DFT results

Calculations on the initially bare rutile GeO<sub>2</sub>(110) surface at HBr coverage of 1.9 nm⁻² (in-plane supercell area: 1.07 nm2) with r2SCAN+rVV10 (remark: from a provisional projection; sensitive to the slab's thickness) yield a mean ICOHP for H-O pairs where the added H binds to 1 O of -8.81 eV and a mean H-O bond order (ICOBI) for added H bonded to 1 O of 0.72.